Formula & Space group & System & Theory & Remark & Result \\
\hline
Sr$_3$MgSb$_2$O$_9$ & P-3m1, #164 & - & DFT (r2SCAN) & - & bulk elastic modulus 145 GPa \\
Co$_3$Ni & P6$_3$/mmc, #194 & - & DFT (r2SCAN) & not an altermagnet & maximum spin polarization of the current over all directions 0.00 %; largest altermagnetic band splitting 0.00 eV; mean altermagnetic spin-splitting energy ⟨ΔE⟩ 0.000 eV \\
LaPS & Pnma, #62 & - & DFT (r2SCAN) & - & bulk elastic modulus 73 GPa \\
B2 FeCo & Pm-3m, #221 & (2 1 0) face & DFT (r2SCAN) & - & surface energy γ 2.94 J/m² \\
CaAuBi & F-43m & - & r²SCAN, quasi-harmonic to first order & - & mean linear thermal expansion coefficient at 300 K from r2SCAN 16.6 ppm/K; r²SCAN mean coefficient of linear thermal expansion (CLTE) between 300 and 1000 K 17.0 ppm/K; r2SCAN-calculated mean Grüneisen constant at 300 K 1.92; r2SCAN thermal pressure coefficient at 300 K 2.82 MPa/K \\
CrOs$_3$ & P6$_3$/mmc, #194 & - & DFT (r2SCAN) & - & bulk elastic modulus 338 GPa \\
CoPdP & P4/nmm, #129 & - & DFT (r2SCAN) & - & magnetization M 0.00 μB per atom \\
A15 Ti$_3$Ir & - & (2 1 1) face & DFT (r2SCAN) & - & work function Φ 3.75 eV \\
Ni2MnTe3 & P63/mmc & - & DFT (r2SCAN) & - & ρ$_{calc}$ 7.43 g/cm^3; signed distance to the hull of all other phases (positive above) 82 meV/atom; atomization energy per atom 3.48 eV atom⁻¹; density of states at the Fermi energy 0.40 per eV per atom \\
lead monosulfide & Cmcm, #63 & - & r²SCAN+rVV10 & - & magnetization M 0.00 μB per atom \\
ordered ZnTe$_{0.2}$Se$_{0.8}$ & I-4m2, #119 & - & G0W0 from r²SCAN (with r²SCAN's spin-orbit coupling added) & - & theoretical smallest direct gap from G0W0 with spin-orbit coupling 2.22 eV; theoretical minimum direct gap minus fundamental gap from G0W0 with spin-orbit coupling 0.00 eV \\
BiGaS$_3$ & P2$_1$/m, #11 & - & r²SCAN+rVV10 & - & volume 25.6 A^3/atom \\